Calculated properties

crystal, symmetry, theory, enthalpy of formation [eV atom⁻¹]
Ca2RuSbO7, Imma, r²SCAN, -2.2